Computed values

trigonal MoTiN2 [P-3m1, trigonal] / PW91 / Fermi-surface average of vF 3.672 10⁵ m/s